Calculated properties

With r²SCAN, we obtain for a vacancy of La in hexagonal La2O3 (P-3m1) (net spin 1 μB at charge -2 and 0 μB at charge -3) (remark: one charge is never the lowest (negative U); such values missed their lab check) a ħΩ (charge -2, -2/-3 configuration coordinate) of 19 meV, an E_rel (q = -3, from the q = -2 geometry) of 1.22 eV, a Huang–Rhys factor in charge state -3, starting from the geometry of charge state -2 of 42, a ħΩ (charge -3, -2/-3 configuration coordinate) of 24 meV and a PL band width W(0 K) for electron capture by the -2 state of 0.53 eV.
Calculations on a vacancy on the Ga sublattice in GaAs (charge -1, spin 1, about C3v symmetry, nucleus: As with 4 Ga at 2.45 to 2.47 Å, 4.12 Å from the atom with the most spin, mean of 3 alike) with DD-PBE0 on HSE06 geometries (remark: probably depends on the cell's size) yield an arsenic-75 quadrupolar coupling constant C_Q of 8.76 MHz and a net spin within the atom's Voronoi cell of 0.030 electrons.
With DD-RSH-CAM, we obtain for a Cu-on-Zn substitution in ZnO a r_min(Cu–O), charge state q = +1 of 1.87 Å, a copper displacement from the lattice site in the +1 charge state of 0.11 Å, a r_min(Cu–O), charge state q = 0 of 1.91 Å and a copper displacement from the lattice site in the 0 charge state of 0.05 Å.
Calculations on the process H2O2 + GeH3(GeH3) → H2O + GeH2(OH)(GeH3) in the aqueous phase (non-ionized species at 1 mol·L⁻¹ in pure water, solvent not modeled explicitly) with ωB97M-V/C-PCM//B3LYP-D4 (remark: checked against only a few measurements) yield a change in Gibbs energy on reaction at 25 °C of -345.1 kJ/mol.
Calculations on La2Al3Ge4 (Cmce, no. 64) (at the r2SCAN equilibrium geometry, lattice constants ordered a < c < b) with GGA-PBEsol yield an areal ballistic conductance for transport normal to the (111) plane of 0.321 ×10¹⁵ S/m².
Calculations on the iron–antimony neutral-atom pair in isolation (lowest electronic state found, unrestricted calculation) with scalar-relativistic r2SCAN yield an expectation value of the total spin-squared operator S² at r = 1.3 Å of 3.81, an expectation value of the total spin-squared operator S² at r = 1.4 Å of 3.83, an expectation value of the total spin-squared operator S² at r = 1.5 Å of 0.91, an expectation value of the total spin-squared operator S² at r = 1.6 Å of 0.99, an expectation value of the total spin-squared operator S² at r = 1.8 Å of 4.14 and an expectation value of the total spin-squared operator S² at r = 2 Å of 8.85.
With RPBE-D3//r2SCAN+rVV10, we obtain for AlMe3 adsorbed on fluorinated bixbyite In2O3(111), with 10.1 F per nm² (molecular adsorption, coverage 0.56 nm⁻²) (remark: not checked against measurements; partly dissociated, with a bond stretched by over 18%; one of several forms of this termination; at best metastable, as a reacted form is lower in r2SCAN+rVV10) an adsorption energy relative to ½ Al2Me6 of -1.37 eV.
With PBEsol ΔSCF on r2SCAN geometries, we obtain for an added Al atom (bonded to 4 O at 1.80 to 1.85 Å; 3.1 Å into the orthorhombic Hf0.5Zr0.5O2 from the electrode's outer plane that the polarization points towards) at Al on Zr's site (3.1 Å into the orthorhombic Hf0.5Zr0.5O2 from the electrode's outer plane that the polarization points towards) in a stack of orthorhombic Hf0.5Zr0.5O2 MIM structure (W(001) electrodes, O excess of 6.0 atoms/nm²) (remark: atoms' shifts narrowly missed their lab check; one small model of the interface; the stack has a lower, rebuilt form; the oxide's binding energies are probably too high) an Al 2p BE (vs. E_F, calibrated to one measured line) of 74.68 eV.